{"compound": "polar orthorhombic (Pca21) HfO2 with In on 6.25% of the cation sites and compensating vacancies on 1.56% of the O sites", "system": "(111) film at -2% biaxial strain, one quasi-random Hf30In2O63 cell, single domain, axis 1 the long one and 3 along the polarization as counted from fluorite", "method": "r2SCAN", "remark": "not checked against measurements", "piezoelectric coefficient e33 [C m⁻²]": -1.34, "piezoelectric coefficient e31 [C m⁻²]": -1.26, "piezoelectric coefficient e32 [C m⁻²]": -1.28, "piezoelectric coefficient e15 [C m⁻²]": -0.10, "piezoelectric coefficient e24 [C m⁻²]": 0.67}
{"compound": "w-Al0.75Sc0.25N with 6.25% Hf and 2.08% compensating vacancies on the cation sublattice", "system": "(0001) film at -3% biaxial strain, one quasi-random Al32Sc12Hf3N48 cell, single domain", "method": "PBEsol", "remark": "not checked against measurements", "piezoelectric coefficient e33 [C m⁻²]": 1.97, "piezoelectric coefficient e31 [C m⁻²]": -0.78, "piezoelectric coefficient e15 [C m⁻²]": -0.46, "piezoelectric modulus e31,f of a laterally clamped film [C m⁻²]": -1.83}
{"compound": "vacancy-compensated Mg-doped Pca2₁ Hf0.5Zr0.5O2, Mg on 3.12% of cation sites and vacancies on 1.56% of O sites", "system": "(111) film at -1% biaxial strain, one quasi-random Zr16Hf15MgO63 cell, single domain, axis 1 the long one and 3 along the polarization as counted from fluorite", "method": "LDA", "remark": "not checked against measurements", "piezoelectric coefficient e33 [C m⁻²]": -1.68, "piezoelectric coefficient e31 [C m⁻²]": -0.90, "piezoelectric coefficient e32 [C m⁻²]": -1.50, "piezoelectric coefficient e15 [C m⁻²]": -0.13, "piezoelectric coefficient e24 [C m⁻²]": 0.75}
{"compound": "cation-codoped polar orthorhombic HfO2 containing La (12.5% of cation sites) and Nb (12.5% of cation sites)", "system": "stress-free, one quasi-random Hf24La4Nb4O64 cell, single domain, axis 1 the long one and 3 along the polarization as counted from fluorite", "method": "LDA", "remark": "not checked against measurements", "piezoelectric coefficient e33 [C m⁻²]": -2.71, "piezoelectric coefficient e31 [C m⁻²]": -1.86, "piezoelectric coefficient e32 [C m⁻²]": -1.26, "piezoelectric coefficient e15 [C m⁻²]": -0.20, "piezoelectric coefficient e24 [C m⁻²]": 0.91}
{"compound": "Sc-substituted wurtzite AlN (33.3% cation-site substitution)", "system": "(0001) film at +1% biaxial strain, one quasi-random Al32Sc16N48 cell, single domain", "method": "r²SCAN+rVV10", "remark": "not checked against measurements", "piezoelectric coefficient e33 [C m⁻²]": 2.90, "piezoelectric coefficient e31 [C m⁻²]": -0.74, "piezoelectric coefficient e15 [C m⁻²]": -0.18, "piezoelectric modulus e31,f of a laterally clamped film [C m⁻²]": -2.83}
{"compound": "wurtzite AlN with Sc on 16.7% of the cation sites", "system": "stress-free, one quasi-random Al40Sc8N48 cell, single domain", "method": "r2SCAN", "piezoelectric coefficient e33 [C m⁻²]": 1.92, "piezoelectric coefficient e31 [C m⁻²]": -0.66, "piezoelectric coefficient e15 [C m⁻²]": -0.27, "piezoelectric modulus e31,f of a laterally clamped film [C m⁻²]": -1.48}
{"compound": "Mg-substituted wurtzite ZnO (50% cation-site substitution)", "system": "(0001) film at +2% biaxial strain, one quasi-random Zn24Mg24O48 cell, single domain", "method": "LDA", "remark": "not checked against measurements", "piezoelectric coefficient e33 [C m⁻²]": 2.10, "piezoelectric coefficient e31 [C m⁻²]": -0.64, "piezoelectric coefficient e15 [C m⁻²]": -0.38, "piezoelectric modulus e31,f of a laterally clamped film [C m⁻²]": -2.44}
{"compound": "Y-substituted wurtzite AlN (8.33% cation-site substitution)", "system": "stress-free, one quasi-random Al44Y4N48 cell, single domain", "method": "r²SCAN+rVV10", "remark": "not checked against measurements", "piezoelectric coefficient e33 [C m⁻²]": 1.71, "piezoelectric coefficient e31 [C m⁻²]": -0.66, "piezoelectric coefficient e15 [C m⁻²]": -0.34, "piezoelectric modulus e31,f of a laterally clamped film [C m⁻²]": -1.27}
{"compound": "wurtzite-type Al0.67Sc0.33N with zinc substituted on 2.08% and titanium on 2.08% of the cation sites", "system": "stress-free, one quasi-random Al30Sc16TiZnN48 cell, single domain", "method": "LDA", "remark": "not checked against measurements", "piezoelectric coefficient e33 [C m⁻²]": 3.04, "piezoelectric coefficient e31 [C m⁻²]": -0.81, "piezoelectric coefficient e15 [C m⁻²]": -0.25, "piezoelectric modulus e31,f of a laterally clamped film [C m⁻²]": -3.23}
{"compound": "wurtzite-type Al0.67Sc0.33N with zinc substituted on 2.08% and hafnium on 2.08% of the cation sites", "system": "stress-free, one quasi-random Al30Sc16HfZnN48 cell, single domain", "method": "PBEsol", "remark": "not checked against measurements", "piezoelectric coefficient e33 [C m⁻²]": 2.81, "piezoelectric coefficient e31 [C m⁻²]": -0.77, "piezoelectric coefficient e15 [C m⁻²]": -0.24, "piezoelectric modulus e31,f of a laterally clamped film [C m⁻²]": -2.87}
{"compound": "polar orthorhombic (Pca21) Hf0.5Zr0.5O2 with Ga on 6.25% of the cation sites and compensating vacancies on 1.56% of the O sites", "system": "(001) film at +1% biaxial strain, one quasi-random Hf15Zr15Ga2O63 cell, single domain, axis 1 the long one and 3 along the polarization as counted from fluorite", "method": "r2SCAN", "remark": "not checked against measurements", "piezoelectric coefficient e33 [C m⁻²]": -1.47, "piezoelectric coefficient e31 [C m⁻²]": -2.47, "piezoelectric coefficient e32 [C m⁻²]": -1.67, "piezoelectric coefficient e15 [C m⁻²]": -0.46, "piezoelectric coefficient e24 [C m⁻²]": 0.78}
{"compound": "wurtzite AlN with Zn on 8.33% of the cation sites and Zr on 8.33% of the cation sites", "system": "(0001) film at -1% biaxial strain, one quasi-random Al40Zn4Zr4N48 cell, single domain", "method": "PBEsol", "remark": "not checked against measurements", "piezoelectric coefficient e33 [C m⁻²]": 1.66, "piezoelectric coefficient e31 [C m⁻²]": -0.76, "piezoelectric coefficient e15 [C m⁻²]": -0.43, "piezoelectric modulus e31,f of a laterally clamped film [C m⁻²]": -1.36}
{"compound": "wurtzite-type GaN with zinc substituted on 16.7% and titanium on 16.7% of the cation sites", "system": "(0001) film at -2% biaxial strain, one quasi-random Ga32Zn8Ti8N48 cell, single domain", "method": "r2SCAN", "remark": "not checked against measurements", "piezoelectric coefficient e33 [C m⁻²]": 0.52, "piezoelectric coefficient e31 [C m⁻²]": -0.56, "piezoelectric coefficient e15 [C m⁻²]": -0.30, "piezoelectric modulus e31,f of a laterally clamped film [C m⁻²]": -0.73}
{"compound": "w-Al0.67Sc0.33N with 18.8% Si and 6.25% compensating vacancies on the cation sublattice", "system": "stress-free, one quasi-random Al20Sc16Si9N48 cell, single domain", "method": "r²SCAN+rVV10", "remark": "not checked against measurements", "piezoelectric coefficient e33 [C m⁻²]": 2.58, "piezoelectric coefficient e31 [C m⁻²]": -0.67, "piezoelectric coefficient e15 [C m⁻²]": -0.19, "piezoelectric modulus e31,f of a laterally clamped film [C m⁻²]": -2.24}
{"compound": "wurtzite-type AlN with boron substituted on 4.17% and lanthanum on 4.17% of the cation sites", "system": "stress-free, one quasi-random Al44B2La2N48 cell, single domain", "method": "r²SCAN+rVV10", "remark": "not checked against measurements", "piezoelectric coefficient e33 [C m⁻²]": 1.57, "piezoelectric coefficient e31 [C m⁻²]": -0.55, "piezoelectric coefficient e15 [C m⁻²]": -0.39, "piezoelectric modulus e31,f of a laterally clamped film [C m⁻²]": -1.03}
{"compound": "polar orthorhombic (Pca21) Hf0.5Zr0.5O2 with Ba on 3.12% of the cation sites and compensating vacancies on 1.56% of the O sites", "system": "(001) film at +2% biaxial strain, one quasi-random Zr16Hf15BaO63 cell, single domain, axis 1 the long one and 3 along the polarization as counted from fluorite", "method": "r²SCAN+rVV10", "remark": "not checked against measurements", "piezoelectric coefficient e33 [C m⁻²]": -2.14, "piezoelectric coefficient e31 [C m⁻²]": -3.09, "piezoelectric coefficient e32 [C m⁻²]": -2.19, "piezoelectric coefficient e15 [C m⁻²]": -0.60, "piezoelectric coefficient e24 [C m⁻²]": 0.40}